Computed values

With r2SCAN with HSE06 band edges + a hydrogenic model with r2SCAN's band mass, we obtain for a silicon interstitial defect (Siᵢ) in tetragonal BaTiO₃ (P4mm, tetragonal) (remark: the perfect host is probably unstable at 0 K; a lower state may be missing; the host's gap is unsure) a (4+/3+) defect level above the top of the valence band of 3.29 eV, a (4+/3+) defect level below the bottom of the conduction band of 0.02 eV, a (3+/2+) defect level above the top of the valence band of 3.30 eV, a (3+/2+) defect level below the bottom of the conduction band of 0.01 eV, a (2+/+) defect level above the top of the valence band of 3.30 eV and a (2+/+) defect level below the bottom of the conduction band of 0.00 eV.
With rev-vdW-DF2, we obtain for the reaction 2 VF₅(s) = V₂F₁₀(g) (chain structure, space group Pnma, 8 formula units per primitive cell) (remark: this method missed its lab check on differences between like compounds; this functional's sublimation energies depend on the pseudopotentials) a sublimation energy excluding zero-point and thermal contributions of 61.3 kJ/mol and a subl. enthalpy (298 K, ΔE_static − 2RT approximation) of 56.4 kJ/mol.